DFT results

Crystal, Space group, Case, Theory, Remark, Result
chalcopyrite BeCN2, I-42d, -, HSE06, -, calculated Eg^dir 5.181 eV
ZrHfPb₂O₆, P1, at a pressure of 1.5 GPa, r2SCAN, -, calculated Eg^dir 3.259 eV
CuSrTeF, P4/nmm, -2.4% uniaxial strain parallel to [100], r2SCAN+SOC, -, calculated Eg^dir 1.713 eV
Ga₂InSb₃, I-4m2, -, GW (G₀W₀@HSE06), -, calculated Eg^dir 0.722 eV
Ca₃BSbO₃, P6₃/mmc, -, AM05, -, calculated Eg^dir 2.397 eV
GaIn₃Te₂SeS, Cm, "+6.75% shear, axes [001] and [010]", rVV10, doubtful: the gap is so narrow that the bands may be crossed or inverted, calculated Eg^dir 0.054 eV
KFrBr₂, R-3m, -, r2SCAN+D3(BJ), -, calculated Eg^dir 4.594 eV
AuCs₄HCl₂, P2/m, "uniaxial ε_[010] = +1.5%, ε⊥ = 0", LAK, -, calculated Eg^dir 2.702 eV
RbSbTe₂, R-3m, -, PBEsol, -, calculated Eg^dir 1.142 eV
Mo₂InKO₈, P-3m1, -, rev-vdW-DF2+U, -, calculated Eg^dir 4.388 eV
LuTeCl, P4/nmm, -, HSE06, -, calculated Eg^dir 1.353 eV; direction-averaged hole mass mh (harmonic mean) 0.333 mₑ
NaO (sodium peroxide), P6₃/mmc, -, HSE06, -, calculated Eg^dir 3.891 eV